Computed values

Calculations on BaSr<sub>3</sub>H<sub>4</sub>N<sub>4</sub> in #44 with r2SCAN+D4 yield an average volume per atom of 15.6 A^3/atom.

Calculations on Ag2HgSnS2Te2 in Fmm2 with HISS+SOC yield an average volume per atom of 28.8 A^3/atom.

With r2SCAN+rVV10, we obtain for Ga<sub>2</sub>PSb in #160 (-2.4% biaxial strain in the (0001) plane) an average volume per atom of 23.3 A^3/atom.

With HSE, we obtain for BaZrP<sub>2</sub> in #166 an average volume per atom of 24.7 A^3/atom.

With SevenNet-l3i5 (machine-learned potential), we obtain for SrRh<sub>2</sub>Zn in #166 an average volume per atom of 22.4 A^3/atom.

Calculations on BaOsAsO6 in P312 with GGA-PBEsol (remark: not the ground state; doubtful) yield an average volume per atom of 14.4 A^3/atom.

With GGA-PBEsol, we obtain for CsLiSe in P-6m2 an average volume per atom of 29.7 A^3/atom.

Calculations on chalcopyrite MgSiAs2 in I-42d with WC yield an average volume per atom of 23.7 A^3/atom.